According to r²SCAN, Mg2O4Si (P-3m1) (initial structure: C2/m) has an energy difference ΔE with respect to the Pnma phase of 232.7 meV atom⁻¹.

According to LDA, NiSi (Fm-3m) (remark: doubtful: it includes the strain energy of another functional's geometry) has an energy difference ΔE with respect to the Pnma phase of 564.2 meV atom⁻¹.

At the GGA-PBE level, CaCo2O4 (Cmcm) (remark: doubtful: it includes the strain energy of another functional's geometry) shows an energy difference ΔE with respect to the Pnma phase of 109.8 meV atom⁻¹.